{"formula": "rock-salt calcium oxide", "case": "palladium replacing calcium, 1 out of 16", "xc": "PBEsol+SOC", "total spin magnetic moment of the cell [μB]": 1.989, "highest spin magnetic moment among all atomic sites [μB]": 1.157, "largest single-atom μ_orb (magnitude) [μB]": 0.202}
{"formula": "monoclinic calcium orthovanadate (Ca3V2O8)", "sg": "C2/m", "case": "iridium replacing calcium (site 1 of 2), 1 out of 12", "xc": "DFT (PBEsol)", "total spin magnetic moment of the cell [μB]": 1, "highest spin magnetic moment among all atomic sites [μB]": 0.218}